## Zr3Te [P21/m]
r2SCAN results
states at the Fermi level: 0.78 per eV per atom